First-principles data

At the r2SCAN molecular dynamics level, the recoil ejection of Si2HF3 from the surface of Si(111), with one H on each top Si atom, then modified (added HF: 2.6 per nm²) (kick along the outward normal to the group Si2HF3 as a whole, which has 2 Si-Si bonds to the surface and whose Si lies 2.96 Å below the highest atom, 1.15 nm² cell at 0 K, one trajectory after a recoil of 15.97 eV) shows a force pulling the Si<sub>2</sub>HF<sub>3</sub> fragment back toward the surface at 10.3 fs of 2.36 eV/Å, a force pulling the Si<sub>2</sub>HF<sub>3</sub> fragment back toward the surface at 20.8 fs of 3.29 eV/Å, a force pulling the Si<sub>2</sub>HF<sub>3</sub> fragment back toward the surface at 31.3 fs of 3.28 eV/Å, a force pulling the Si<sub>2</sub>HF<sub>3</sub> fragment back toward the surface at 41.8 fs of 3.24 eV/Å, a force pulling the Si<sub>2</sub>HF<sub>3</sub> fragment back toward the surface at 55.3 fs of 1.70 eV/Å and a force pulling the Si<sub>2</sub>HF<sub>3</sub> fragment back toward the surface at 67.3 fs of 1.57 eV/Å.